With r²SCAN, we obtain for Y6RhO12 (R-3) a highest lattice vibrational frequency of 660 cm-1, an average phonon frequency of 328 cm-1, a Debye temperature from the mean phonon frequency of 628 K, a widest gap in the phonon density of states of 0 cm-1, an E_ZPE of 60.9 meV/atom and a c_V(298 K) of 0.456 kJ/(kg K).